Computed values

ωB97M-V/SMD//B3LYP-D4 with no outer waters gives the conversion of [TaO(OH)3(H2O)2] to [Ta(HPO4)(OH)3(H2O)2] in water with uptake of H3PO4 and release of H2O (ligand, in any protonation state: phosphate) (remark: not checked against measurements, and ωB97M-V/SMD's mean absolute error on binding constants is 8.1 log units) a decimal logarithm of the equilibrium constant K at 25 °C of 8.0 and a standard reaction Gibbs energy at 25 °C of -45.5 kJ/mol.
PBE0-D3(BJ)/SMD//B3LYP-D4 with 12 explicit outer waters predicts that [VO2(OH)2]⁻ + C3H4O4 = [VO2(C3H2O4)(H2O)]⁻ + H2O (aqueous) (ligand, in any protonation state: malonate) (remark: not checked against measurements, and ωB97M-V/SMD's mean absolute error on binding constants is 1.8 log units) has a decimal logarithm of the equilibrium constant K at 25 °C of 0.7.
r²SCAN-D4/SMD//B3LYP-D4 with 12 explicit outer waters gives [TeO(OH)5]⁻ + C3H4O4 = [Te(C3H2O4)(OH)5]⁻ + H2O (aqueous) (ligand, in any protonation state: malonate) (remark: not checked against measurements, and ωB97M-V/SMD's mean absolute error on binding constants is 1.8 log units) a decimal logarithm of the equilibrium constant K at 25 °C of -1.3.
ωB97M-V/SMD//B3LYP-D4 with 12 explicit outer waters plus a DLPNO-CCSD(T) correction found without them predicts that the conversion of [Ge(OH)4] to [Ge(C2H4NO2)(OH)3] in water with uptake of C2H5NO2 and release of H2O (ligand, in any protonation state: acetohydroxamate) (remark: not checked against measurements, and ωB97M-V/SMD's mean absolute error on binding constants is 1.8 log units) has a decimal logarithm of the equilibrium constant K at 25 °C of 0.7.
r²SCAN-D4/SMD//B3LYP-D4 with no outer waters predicts that TaO(OH)3(H2O)2 + C6H6O2 = Ta(C6H4O2)(OH)3(H2O) + 2 H2O (aqueous) (ligand, in any protonation state: catecholate) (remark: not checked against measurements, and ωB97M-V/SMD's mean absolute error on binding constants is 8.1 log units) has a decimal logarithm of the equilibrium constant K at 25 °C of 9.0.
PBE0-D3(BJ)/SMD//B3LYP-D4 with 12 explicit outer waters predicts that TaO(OH)3(H2O)2(aq) + H⁺ + HCO3⁻ = Ta(HCO3)(OH)4(H2O)(aq) + H2O (ligand, in any protonation state: carbonate) (remark: not checked against measurements, and ωB97M-V/SMD's mean absolute error on binding constants is 1.8 log units) has a decimal logarithm of the equilibrium constant K at 25 °C of 5.9.
ωB97M-V/SMD//B3LYP-D4 with no outer waters predicts that the aqueous complexation reaction [TiO(H2O)5]2+ + NH2OH = [Ti(NH2O)(OH)(H2O)4]2+ + H2O (ligand, in any protonation state: hydroxylamine) (remark: not checked against measurements, and ωB97M-V/SMD's mean absolute error on binding constants is 8.1 log units) has a decimal logarithm of the equilibrium constant K at 25 °C of 7.9 and a standard reaction Gibbs energy at 25 °C of -45.2 kJ/mol.
r²SCAN-D4/SMD//B3LYP-D4 with 12 explicit outer waters gives the aqueous equilibrium [TaO(OH)3(H2O)2] + HSO3⁻ + H⁺ ⇌ [Ta(SO3)(OH)3(H2O)] + 2 H2O (ligand, in any protonation state: sulfite) (remark: not checked against measurements, and ωB97M-V/SMD's mean absolute error on binding constants is 1.8 log units) a decimal logarithm of the equilibrium constant K at 25 °C of 4.8.
r²SCAN-D4/SMD//B3LYP-D4 with 12 explicit outer waters gives aqueous-phase ligand substitution ([NbOCl(OH)3(H2O)]⁻ + Cl⁻ + H⁺ ⇄ [NbOCl2(OH)2(H2O)]⁻ + H2O) (remark: not checked against measurements, and ωB97M-V/SMD's mean absolute error on binding constants is 1.8 log units) a decimal logarithm of the equilibrium constant K at 25 °C of -4.4.
r²SCAN-D4/SMD//B3LYP-D4 with 12 explicit outer waters gives Si(C2HO4)(OH)3(H2O) + C2H2O4 = Si(C2O4)2(H2O)2 + 2 H2O (aqueous) (ligand, in any protonation state: oxalate) (remark: not checked against measurements, and ωB97M-V/SMD's mean absolute error on binding constants is 1.8 log units) a decimal logarithm of the equilibrium constant K at 25 °C of 7.9.
r²SCAN-D4/SMD//B3LYP-D4 with 12 explicit outer waters gives the aqueous equilibrium [TaF4(OH)(H2O)] + HF ⇌ [TaF5(H2O)2] (remark: not checked against measurements, and ωB97M-V/SMD's mean absolute error on binding constants is 1.8 log units) a decimal logarithm of the equilibrium constant K at 25 °C of -1.1.
ωB97M-V/C-PCM//B3LYP-D4 with no outer waters predicts that the aqueous equilibrium [SiO2(C2H3O2)(OH)]²⁻ + C2H4O2 + H2O ⇌ [Si(C2H3O2)2(OH)4]²⁻ (ligand, in any protonation state: acetate) (remark: not checked against measurements, and ωB97M-V/SMD's mean absolute error on binding constants is 8.1 log units) has a decimal logarithm of the equilibrium constant K at 25 °C of 7.3.
r²SCAN-D4/SMD//B3LYP-D4 with no outer waters predicts that the aqueous equilibrium [VO2F2]⁻ + HF + H2O ⇌ [VOF3(OH)(H2O)]⁻ (remark: not checked against measurements, and ωB97M-V/SMD's mean absolute error on binding constants is 8.1 log units) has a decimal logarithm of the equilibrium constant K at 25 °C of 1.4.
ωB97M-V/SMD//B3LYP-D4 with no outer waters predicts that [SiO(OH)3]⁻ + C2H5NO2 = [Si(C2H3NO2)(OH)3]⁻ + H2O (aqueous) (ligand, in any protonation state: acetohydroxamate) (remark: not checked against measurements, and ωB97M-V/SMD's mean absolute error on binding constants is 8.1 log units) has a decimal logarithm of the equilibrium constant K at 25 °C of 4.5 and a standard reaction Gibbs energy at 25 °C of -26.0 kJ/mol.
r²SCAN-D4/SMD//B3LYP-D4 with no outer waters and a literature proton hydration energy gives the formation of [SnCl(OH)3(H2O)2] and H2O from [Sn(OH)4(H2O)2], Cl⁻ and H⁺ in aqueous solution (remark: not checked against measurements, and ωB97M-V/SMD's mean absolute error on binding constants is 8.1 log units) a decimal logarithm of the equilibrium constant K at 25 °C of 11.8.
r²SCAN-D4/SMD//B3LYP-D4 with no outer waters gives [MoO(OH)4]⁻ + HF = [MoOF(OH)3]⁻ + H2O (aqueous) (remark: not checked against measurements, and ωB97M-V/SMD's mean absolute error on binding constants is 8.1 log units) a decimal logarithm of the equilibrium constant K at 25 °C of 8.6.
PBE0-D3(BJ)/SMD//B3LYP-D4 with no outer waters gives the aqueous equilibrium [Hf(OH)4(H2O)2] + H2O2 ⇌ [Hf(HO2)(OH)3(H2O)2] + H2O (ligand, in any protonation state: peroxide) (remark: not checked against measurements, and ωB97M-V/SMD's mean absolute error on binding constants is 8.1 log units) a decimal logarithm of the equilibrium constant K at 25 °C of -0.3.
r²SCAN-D4/SMD//B3LYP-D4 with no outer waters gives the formation of [Si(C2O4)2(OH)2]²⁻ and 2 H2O from [Si(C2O4)(OH)4]²⁻ and C2H2O4 in aqueous solution (ligand, in any protonation state: oxalate) (remark: not checked against measurements, and ωB97M-V/SMD's mean absolute error on binding constants is 8.1 log units) a decimal logarithm of the equilibrium constant K at 25 °C of 18.3.
PBE0-D3(BJ)/SMD//B3LYP-D4 with no outer waters gives the conversion of [B(OH)3] to [B(C2O4)(OH)(H2O)] in water with uptake of C2H2O4 and release of H2O (ligand, in any protonation state: oxalate) (remark: not checked against measurements, and ωB97M-V/SMD's mean absolute error on binding constants is 8.1 log units) a decimal logarithm of the equilibrium constant K at 25 °C of -4.7.
PBE0-D3(BJ)/SMD//B3LYP-D4 with 12 explicit outer waters gives the aqueous equilibrium [Pt(OH)4(H2O)2] + Cl⁻ + H⁺ ⇌ [PtCl(OH)3(H2O)2] + H2O (remark: not checked against measurements, and ωB97M-V/SMD's mean absolute error on binding constants is 1.8 log units) a decimal logarithm of the equilibrium constant K at 25 °C of 6.1.
ωB97M-V/C-PCM//B3LYP-D4 with no outer waters and a literature proton hydration energy predicts that Ti(OH)4(H2O)2(aq) + H⁺ + C2F3O2⁻ = TiO(C2F3O2)(OH)(H2O)3(aq) + H2O (ligand, in any protonation state: trifluoroacetate) (remark: not checked against measurements, and ωB97M-V/SMD's mean absolute error on binding constants is 8.1 log units) has a decimal logarithm of the equilibrium constant K at 25 °C of 3.0.
ωB97M-V/SMD//B3LYP-D4 with 12 explicit outer waters plus a DLPNO-CCSD(T) correction found without them gives the reaction [SiO2(OH)2]²⁻ + H4SiO4 ⇌ [SiO(H2SiO4)(OH)2]²⁻ + H2O in aqueous solution (ligand, in any protonation state: silicate) (remark: not checked against measurements, and ωB97M-V/SMD's mean absolute error on binding constants is 1.8 log units) a decimal logarithm of the equilibrium constant K at 25 °C of 2.9.
ωB97M-V/C-PCM//B3LYP-D4 with no outer waters gives the conversion of [WO(O2)2(H2O)2] to [WO(HO2)(H2O2)(O2)(OH)] in water with uptake of H2O2 and release of H2O (ligand, in any protonation state: peroxide) (remark: not checked against measurements, and ωB97M-V/SMD's mean absolute error on binding constants is 8.1 log units) a decimal logarithm of the equilibrium constant K at 25 °C of -4.7.
PBE0-D3(BJ)/SMD//B3LYP-D4 with 12 explicit outer waters gives the reaction of aqueous Si(OH)4 with C2H2O4 to form Si(C2HO4)(OH)3(H2O) (ligand, in any protonation state: oxalate) (remark: not checked against measurements, and ωB97M-V/SMD's mean absolute error on binding constants is 1.8 log units) a decimal logarithm of the equilibrium constant K at 25 °C of -8.1.